According to HSE06, monoclinic ZnHg3Se2STe in Pm, #6 has a formation energy of -0.39 eV per atom.